Simulation summary

r²SCAN gives Ni3In4Sn (space group P4mm) (remark: doubtful) a near-Fermi-level density of states (DOS, window half-width ≈ 0.2 eV) of 0.460 states/eV per atom.